| compound | symmetry | theory | volume [Å³ per atom] |
|---|---|---|---|
| CdZn2O3 | I-4m2, No. 119 | DFT-LDA | 12.5 |